Computed values

At the r²SCAN+SOC level, Hf substituting for Ca in CaY3 in P63/mmc (1 in 6) (remark: doubtful: it includes the strain energy of another functional's geometry) shows a substitution energy of -0.2 eV. At the optB88-vdW level, a neutral Zn vacancy (site 3 of 3) in Sc2Zn3O6 in R3m (44-atom cell) shows a computed maximum gap around the Fermi energy of 2.285 eV and a computed electronic gap between occupied and empty levels of 0.000 eV. According to WC, the (110) face of Hf2ZrNi in P4/mmm (film thickness 11.2 Å) has a work function of 3.4 eV. According to DFT (r2SCAN), neutral O_i in Mg3RhCu2 in P-3m1 (simulation box of 36 atoms) has a largest displacement of a host atom of 0.395 angstrom.